FrCdCl3 in Pm-3m by HSE06 -> computed VBM–CBM gap 3.10 eV
Al5As4Sb in R3m, on the lattice of Ga5As4Sb by HISS+SOC -> computed VBM–CBM gap 1.15 eV
BaPbHf2O6 in Imm2 by LDA -> computed VBM–CBM gap 3.53 eV
LiInAs in P-3m1, on the lattice of LiInP by HSE06 -> computed VBM–CBM gap 0.72 eV
CaAuAgGe2 in I-4m2 by HSE06 -> computed VBM–CBM gap 0.00 eV
Ag2SnSb in Fm-3m by PBEsol -> computed VBM–CBM gap 0.00 eV
Y4CNO2 in I4/mmm by OFR2 -> computed VBM–CBM gap 0.00 eV
LaAu2Cd2 in I4/mmm by PBEsol -> computed VBM–CBM gap 0.00 eV
B2 RhAl by HSE12s -> computed VBM–CBM gap 0.00 eV
ZrRh2Pd in P4/mmm by HSE06 -> computed VBM–CBM gap 0.00 eV
Tl2In3P3S3 in Pm by HSE06 -> computed VBM–CBM gap 1.04 eV
CuAl2-type Ta2Ni, +3% biaxial strain in the (001) plane by BEEF-vdW -> computed VBM–CBM gap 0.00 eV; vs experiment: unstrained Ta2Ni (C16, I4/mcm): band gap = 0 eV (a metal, no gap)